Simulation summary

Formula & Space group & Functional & Calculated lowest direct bandgap [eV] \\
\hline
C2N2O & Pbca, no. 61 & r²SCAN+D3(BJ) & 5.640 \\